Computed values

Task: estimate the r2SCAN+rVV10 result for a vacuum-separated Hf₀.₅Zr₀.₅O₂ (101) slab containing 4 cation planes and constructed from the non-centrosymmetric orthorhombic structure (space group Pca2_1) (polar axis c, Hf and Zr in alternate planes, bare) (remark: not checked against measurements).
Answer: polar displacement in the film's middle as a share of the bulk's (along the bulk's direction) 55 %, polar displacement of the cations relative to the anions in the film's middle (in-plane magnitude) 0.198 Å and polar displacement of the cations relative to the anions in the film's middle (toward the positive face) 0.020 Å

Q: What does rev-vdW-DF2 give for Rh(CH₂CHCH₂)₂(CH₂CHCH) on the (111) surface of rhodium?
A: The shortest bond from adsorbate Rh to surface Rh is 2.59 Å, the shortest bond from adsorbate C to surface Rh is 2.06 Å, the longest Rh-C bond length within the adsorbate is 2.21 Å and the longest C-C bond length within the adsorbate is 1.47 Å.